Calculated properties

MACE-MPA-0+D3(BJ) (machine-learned potential) gives Mg4O7Zn3 (space group R-3m, rhombohedral) a bulk modulus K of 169 GPa. DFT (PBEsol) predicts that Rh4NiAgAl6 (space group C2/m) has a bulk modulus K of 184 GPa. GFN1-xTB (tight binding) gives CGe3PbSi3 (space group P3m1, trigonal) a bulk modulus K of 82 GPa. DFT (PBEsol) gives FeRu2Ga (space group Fm-3m) (at 6 GPa) a bulk modulus K of 272 GPa. DFT (PBEsol) predicts that CoNiPt2 (space group P-6m2, hexagonal) has a bulk modulus K of 253 GPa. DFT-LDA predicts that ordered KBr0.5I0.5 (space group P4/mmm, tetragonal) has a bulk modulus K of 18 GPa. rev-vdW-DF2 gives O3PdTe (space group P2_1/m, monoclinic) a bulk modulus K of 44 GPa. DFT (r2SCAN) predicts that Co2MoNi (space group P4/mmm, tetragonal) has a bulk modulus K of 274 GPa. DFT (r2SCAN) gives Cr2FeGaN (space group P4/mmm, tetragonal) (remark: doubtful) a bulk modulus K of 100 GPa. MACE-MPA-0 (machine-learned potential) predicts that Ga3Nb2Ti (space group Cmmm, orthorhombic) has a bulk modulus K of 153 GPa. DFT (PBEsol) predicts that CdCr2SnO6 (space group R3) has a bulk modulus K of 185 GPa. DFT (PBEsol) predicts that C4MoTi2Zr (space group C2/m, monoclinic) has a bulk modulus K of 280 GPa.